| Crystal | Symmetry | Case | Functional | Remark | Result |
|---|---|---|---|---|---|
| oxygen vacancy near the a-SiO2/β-Ga2O3(-201) interface | - | 6.1 Å into β-Ga2O3 from interface 2, site bonded to 4 Ga | HISS | one site in one model; a metastable level in HSE06; not converged with the cell's size; an unsure charge correction; the same calculation in HSE06 missed its lab check | ε(+2/+1) − E_VBM(β-Ga2O3) 4.10 eV |
| bare Ir(111) | - | C atom (bonded to 3 H and C; one of 6 alike) of intact adsorbed W(NtBu)2(NMe2)2, coverage 0.63 per nm² | PBEsol ΔSCF on r2SCAN+rVV10 geometries | its lab check passed, but had no case like this; a charge-transfer final state, so the main line may lie higher | BE(C 1s) relative to the Fermi edge with single-line experimental calibration 284.87 eV |
| α-Al2O3 | R-3c | N on O's site next to Zr on Al's site, in its lowest form at each charge | DD-r2SCAN | the supercell may bias an open shell's anisotropy; not checked against measurements | algebraically smallest eigenvalue of Pij, the elastic dipole tensor, in the +1 charge state with EF at the valence-band edge (positive if the crystal expands) 17.7 eV; middle of the three eigenvalues of the elastic dipole P, charge state q = +1, Fermi level pinned at the VBM, P > 0 for expansion 21.7 eV; largest eigenvalue of the defect force-dipole tensor at charge +1, with the Fermi level at the valence band edge (positive when the defect expands the lattice) 25.3 eV |
| 2nd intermediate of water cleaving the Si–N bond of SiF3–NHSi(NH2)3 (cluster model, silicon nitride) in aqueous solution | - | 3 further explicit waters, in pure water, associative path; at this point: adduct | B3LYP-D4/C-PCM | - | Si(central)–N(leaving) bond length 1.730 Å; Si-O bond length (entering group) 1.680 Å; entering group–reaction centre–leaving group bond angle 123 ° |
| amorphous In-Ga-Zn-O (In:Ga:Zn = 1:4:1) | - | In atom (bonded to 6 O; 3.93 Å from the defect) at an O vacancy holding one H (charge -1; as H on metal; the missing O was bonded to 2 Ga; nearest metals Ga at 1.9 Å, Ga at 2.3 Å, Zn at 2.6 Å, Ga at 2.9 Å and Zn at 3.0 Å) | HSE06 on r2SCAN geometries | such values missed their lab check, which had only other elements; a learned potential made the glass; metals trap two of the electrons, and in HSE06 such forms are almost never as stable as charge +1 | ¹¹⁵In quadrupolar coupling constant C_Q 102 MHz |
| amorphous In-Ga-Zn-O (In:Ga:Zn = 10:1:1) | - | O atom (bonded to 3 In and 1 Zn; 2.96 Å from the defect) at an O vacancy (charge +2; the missing O was bonded to 2 In and 1 Zn; nearest metals Zn at 2.2 Å, In at 2.3 Å, In at 2.9 Å, Ga at 3.0 Å and In at 3.6 Å) | LAK on r2SCAN geometries | such values missed their lab check; a learned potential made the glass | ¹⁷O quadrupolar coupling constant C_Q -1.56 MHz |
| single Ta adatom on uncoated RuAl(110) | - | - | transition-state theory on r2SCAN+rVV10 with rev-vdW-DF2's prefactor | this method missed its lab check on barriers; the program warned about an electronic state; the slab's magnetism may be an artefact | single-path hopping rate in the most favorable direction at 25 °C 1.6e-17 s⁻¹; single-path hopping rate in the most favorable direction at 100 °C 1.2e-11 s⁻¹; single-path hopping rate in the most favorable direction at 250 °C 5.8e-05 s⁻¹; single-path hopping rate in the most favorable direction at 400 °C 0.30 s⁻¹ |
| reactant adduct in the vapor-phase ligand-exchange step MoO2Cl2 + Ga(CH3)3 → MoO2(CH3)Cl + Ga(CH3)2Cl | - | singlet state | PBE0-D3(BJ)//ωB97X-D3(BJ) | not checked against measurements | enthalpy relative to the separated reactants at 298 K -25.4 kJ/mol |
| rutile (TiO2) | - | substitutional Rh on the Ti site, charge +2, spin 3/2, about C2 symmetry, nucleus: O with 3 Ti at 1.94 to 1.99 Å, 3.44 Å from the atom with the most spin, mean of 2 alike | PBEsol on HSE06 geometries | the ground state is unsure; the sign means little, as η is near 1 | ¹⁷O quadrupolar coupling constant CQ -1.04 MHz |
| TaSi2 | P6222 | substitutional Cd on the Ta site | r2SCAN meta-GGA | not checked against measurements | defect formation energy of dissolved Cd, chemical potentials fixed by bulk Cd and bulk Ta 4.76 eV |
| V_OH defect (one H inside an O vacancy) in a-In-W-Zn-O with In:W:Zn = 3:1:2 | - | q = 0, H–In = 1.85 and 2.15 Å, nearest O at 2.78 Å from H | r2SCAN meta-GGA | a learned potential made the glass | net atomic charge of H from Bader analysis -0.45 e |
| diamond (C) | - | H-S pair (H(i)–S(C)), spin-1/2 center with charge 0, near-Cs symmetry | HSE06 hybrid DFT | - | total spin population on the C atoms 0.67 electrons; total spin population on the H atoms 0.02 electrons; total spin population on the S atoms 0.32 electrons |
| amorphous In-Ga-Zn-O (In:Ga:Zn = 4:1:1) | - | O atom (bonded to 2 In and 1 Ga; to 3 In and 1 Ga without the defect; 3.39 Å from the defect) at an O vacancy with one H 4.0 Å away (charge -1; as H on metal; the missing O was bonded to 4 In; the metals nearest to the vacant site are In at 1.7 Å, In at 1.9 Å, In at 2.0 Å, Zn at 3.7 Å and Ga at 3.8 Å) | r2SCAN meta-GGA | such values missed their lab check; a learned potential made the glass; metals trap two of the electrons, and in HSE06 such forms are almost never as stable as charge +1; the sign means little, as η is near 1 | ¹⁷O quadrupolar coupling constant C_Q -3.72 MHz; asymmetry ηQ of the quadrupole coupling tensor 0.97 |
| monoclinic ZrO2 | P21/c | Ge on Zr's site next to Hf on Zr's site, charge +1, spin 1/2, about C1 symmetry, nucleus: O with 3 Zr at 2.06 to 2.15 Å, 2.62 Å from the atom with the most spin | PBEsol on HSE06 geometries | - | ¹⁷O isotropic hyperfine coupling constant -7.46 MHz; anisotropic part b of the ¹⁷O hyperfine interaction (A∥ = a_iso + 2b) -16.2 MHz; ¹⁷O quadrupolar coupling constant CQ -1.23 MHz; N↑ − N↓ in the atom's Voronoi cell 0.105 electrons |
| transition state for diffusion of N into the Si/Ti-terminated C54-TiSi2(131) surface | - | axes a < b < c, the most weakly bound atom of an adsorbed layer of 9.5 N atoms/nm² (7 per cell), with the others left on the surface, between its most stable site up to 2.15 Å deep and that 2.15 to 4.3 Å deep | rev-vdW-DF2 | the layer reconstructs the surface, and other reconstructions may be lower | N vib. freq. (fixed host, lower of 2 modes ⊥ to path) 636 cm⁻¹; frequency ν of the stiffer of the two N vibrations perpendicular to the diffusion path, host held fixed 713 cm⁻¹ |
| oxygen vacancy with N added, close to the interface between Al2O3 and Ga-terminated GaAs(001) | - | 0.1 Å into the amorphous Al2O3 from interface 1, the upper cation-terminated (001) face of GaAs against Al2O3 | HSE06 hybrid DFT | one site in one model | total spin magnetisation in charge state -1 0.00 μB; d_min of the N atom (bond to Al, q = -1) 1.811 Å; intrinsic atomic orbital charge, N atom, q = -1 -0.99 e |
| diffusion of the interstitial Cu along the Σ5 (001) twist grain boundary in rock-salt TiN | - | - | RPBE | not checked against measurements | migration energy barrier in the [310] direction 4.76 eV; migration energy barrier in the [-130] direction 4.76 eV; excess migration barrier over bulk for the easiest direction 3.69 eV; migration barrier in the easiest direction minus the bulk's, plus the segregation energy -3.12 eV |
| AlN | - | vacancy-S pair (V(N)–S(N)), charge -1, spin 1/2, about C1 symmetry, nucleus: Al with 3 N at 1.94 to 1.97 Å, with the most spin | r2SCAN on HSE06 geometries | - | ²⁷Al quadrupolar coupling constant -5.28 MHz; N↑ − N↓ in the atom's Voronoi cell 0.194 electrons |
| a single Ag adatom on Ag(110) | - | - | transition-state theory on RPBE with r2SCAN+rVV10's prefactor | the same calculation in r2SCAN+rVV10 missed its lab check on barriers; the prefactor is assumed, and may be tenfold off | Γex per path for adatom exchange with a surface atom at 25 °C 1e+08 s⁻¹; Γex per path for adatom exchange with a surface atom at 100 °C 7.2e+08 s⁻¹; Γex per path for adatom exchange with a surface atom at 250 °C 6.6e+09 s⁻¹; Γex per path for adatom exchange with a surface atom at 400 °C 2.3e+10 s⁻¹ |
| reaction of H3PO4 with In(OH)2(H2O)–NH2 (model compound for InN) that cleaves the In–N linkage in aqueous solution | - | 1 M etchant, 3 extra explicit solvent waters, competing path to the lowest found, bond from metal to incoming group forms first | ωB97M-V/C-PCM//B3LYP-D4 | this method missed its lab check; the metal has fewer neighbors than in many solids, so may react far more easily than its film; the metal may hold too few waters; ωB97M-V's barriers on metals are below measured ones | Gibbs free energy barrier at 25 °C (largest rise from the reactants or any preceding minimum) 63.4 kJ/mol |
| zinc-blende GaAs | F-43m | Ga on As's site next to Si on As's site, charge +1, spin 1, about Cs symmetry, nucleus: Ga with 3 Ga at 2.55 to 2.59 Å, part of the defect and with the most spin | HSE06 hybrid DFT | the ground state is unsure; the isotropic part lacks core polarization | ⁶⁹Ga isotropic hyperfine coupling -149 MHz; ⁶⁹Ga anisotropic hyperfine parameter b (A∥ = a + 2b) -41.8 MHz |
| amorphous In-Ga-O with In:Ga = 1:2 | - | O atom (bonded to 1 In and 2 Ga; 3.35 Å from the defect) at an O vacancy (charge +2; the missing O was bonded to 3 Ga; nearest metals Ga at 2.0 Å, Ga at 2.1 Å, Ga at 2.2 Å, In at 3.2 Å and Ga at 3.7 Å) | r2SCAN meta-GGA | such values missed their lab check; a learned potential made the glass; includes a lasting rearrangement of the glass | ¹⁷O quadrupolar coupling constant C_Q 4.57 MHz; asymmetry ηQ of the quadrupole coupling tensor 0.59 |
| near-interfacial V_O defect with one H atom added, a-ZrO2 on a-SiO2 | - | z = 1.2 Å into amorphous ZrO2, with z = 0 at interface 1 | HSE06 hybrid DFT | one site in one model; the passivant doesn't stay bonded at the defect; this method missed its lab check | isotropic Zr-91 hyperfine coupling constant of the atom with the largest spin density, charge state +2 39.7 MHz |
| MoCl4 adsorbed on Mo(321) already carrying 16.2 B adatoms per square nanometre | - | lateral cell area: 1.11 nm² | optB88-vdW//rev-vdW-DF2 | the same calculation in rev-vdW-DF2 missed its lab check on clean surfaces; a pose with a barely broken bond is lower; an adsorbed state may be short-lived; it may split as it lands; the search may have missed a lower arrangement of the layer | adsorption energy (negative values indicate binding) -3.36 eV; change in E_ads with respect to the pristine surface (positive = less strongly bound) 2.54 eV |
| initially bare ZrN(100), after adsorbing 14.3 S per nm² | - | 0.84 nm² cell | r2SCAN+rVV10 | a rebuilt layer, which a real surface needn't reach; from a provisional projection; its electronic state is in doubt; the slab may be too thin | mean N–Zr back-bond ICOHP on the unmodified surface (bonds that stay intact, surface N later lifted and bonded to 1 added S) -3.58 eV; ⟨ICOHP⟩ of intact N–Zr back bonds after modification (lifted surface N carrying 1 added S) -4.18 eV |
| etch reaction in which HF in water breaks the Zn-O bond of Zn(OH)(H2O)2-OZn(OH)(H2O)2 (a cluster mimicking IGZO, ITO or another oxide of In, Ga, Zn or Sn) | - | explicit solvation by 3 further H2O, 1 mol dm⁻³ etchant, mechanism in which the metal first coordinates the new ligand | ωB97M-V/SMD//B3LYP-D4 | this method missed its lab check; includes the metal's uptake of water; the metal may hold too few waters; forms with a further bridge, which can be much lower, were left out | electronic energy of the Zn–F bond-forming first transition state with respect to the separated reactants -96.2 kJ/mol |
| a CuInP2S6-type monolayer of AgSbP2Se6 | - | in a form with no polar shift, on the polar form's lattice | DFT (PBEsol) | not checked against measurements | total-energy difference E_tot − E_tot(polar) 37.55 meV per 10-atom cell |
| one V atom on free-standing single-layer h-BN with an SW (55-77) defect | - | at the saddle point for penetration through the sheet | r2SCAN+rVV10 | the atom heals the defect | height relative to the layer mid-plane (negative below) 1.66 Å; atoms-in-molecules (AIM) charge on V 0.64 e; m_Hirshfeld(V) 3.10 μB; net magnetic moment (spin) 3 μB; nearest-neighbor V–N distance 2.16 Å; nearest-neighbor V–B distance 2.16 Å |
| Ga2O3 in the amorphous phase | - | O atom (bonded to 3 Ga; 3.91 Å from the defect) at interstitial H (charge -1; as a hydroxyl; nearest metals Ga at 2.5 Å, Ga at 2.5 Å, Ga at 2.8 Å, Ga at 2.9 Å and Ga at 3.1 Å) | LAK on r2SCAN geometries | such values missed their lab check; a learned potential made the glass; metals trap two of the electrons | ¹⁷O quadrupolar coupling constant C_Q 3.61 MHz |
| RhCl3* on Si-terminated RhSi(011) (MnP prototype, b < a < c) at a preadsorbed I coverage of 8.2 nm⁻² | - | lateral cell area: 1.58 nm² | optB88-vdW//rev-vdW-DF2 | the same calculation in rev-vdW-DF2 missed its lab check on clean surfaces; the layer rearranges into a higher form than its reference, and a lower one may exist; an adsorbed state may be short-lived; it may split as it lands | change in E_ads with respect to the pristine surface (positive = less strongly bound) 2.16 eV |
| the reaction SiHCl3* → SiHCl2* + Cl* on Si-terminated ZrSi2(021) (axes c < a < b) | - | - | harmonic transition-state theory on r2SCAN+rVV10//rev-vdW-DF2 | the same calculation in rev-vdW-DF2 missed its lab check on barriers; the saddle is mainly another motion than the bond's breaking | log₁₀ of the forward rate constant kf (s⁻¹) at 200 °C 8.5; log₁₀ of the forward rate constant kf (s⁻¹) at 300 °C 9.1; log₁₀ of the forward rate constant kf (s⁻¹) at 400 °C 9.6; log10 of the backward rate constant in site⁻¹ s⁻¹ at 300 °C and unit coverages -5.0; common logarithm of the reaction probability per molecule striking the surface from the gas at 300 °C -3.7 |
| zinc interstitial close to the amorphous Al2O3/amorphous InGaZn4O7 interface | - | 1.9 Å into the amorphous InGaZn4O7 from interface 1, bonded to 4 O at charge +2 | HSE06 hybrid DFT | one site in one model; the defect moves or rebonds away from this site | total spin magnetisation in charge state +2 0.00 μB; d_min of the Zn atom (bond to O, q = +2) 1.919 Å; intrinsic atomic orbital charge, Zn atom, q = +2 1.51 e |